First-principles data

crystal & symmetry & theory & formation enthalpy [eV/atom] & experiment \\
\hline
triclinic Ba$_{4}$PdPt$_{3}$Si$_{4}$ & #1 & r2SCAN meta-GGA & -0.94 & - \\
tetragonal Zr$_{2}$Sn$_{5}$Te$_{2}$ & #139 & r2SCAN meta-GGA & -0.35 & - \\
Li3Ga5N6 & Cm & HSEsol & -0.59 & - \\
triclinic CuV$_{2}$O$_{5}$ & #2 & r2SCANh & -2.22 & - \\
tetragonal disilicon carbide & #138 & r2SCAN meta-GGA & 0.03 & - \\
hexagonal Li$_{2}$ZnGeC$_{6}$ & #187 & r2SCAN meta-GGA & -0.10 & - \\
hexagonal Ta$_{7}$MoN$_{8}$ & #189 & r2SCAN meta-GGA & -1.25 & - \\
tetragonal AgZn$_{2}$AlSe$_{4}$ & #82 & HSE06+D3 & -0.75 & - \\
scheelite-type lead tungstate & #88 & r2SCAN meta-GGA & -2.08 & formation enthalpy = -1121 kJ/mol (298 K) \\
BaTi2As2O & P4/mmm & r2SCAN meta-GGA & -1.82 & - \\
Cu2BeSnS4 & I-4 & HSE06 hybrid DFT & -0.63 & - \\
tetragonal Pd$_{5}$AgAu$_{3}$In & #129 & r2SCAN meta-GGA & -0.26 & - \\
AgMg8Ni15O24 & Cm & r2SCAN+U & -1.78 & - \\
tetragonal Ir$_{5}$Be$_{3}$Si$_{2}$ & #87 & r2SCAN meta-GGA & -0.75 & - \\
monoclinic LuHf$_{2}$ZrN$_{5}$ & #8 & r2SCAN meta-GGA & -1.86 & - \\
Li4Sr4Sb3As & Pmc21 & r2SCAN meta-GGA & -1.15 & - \\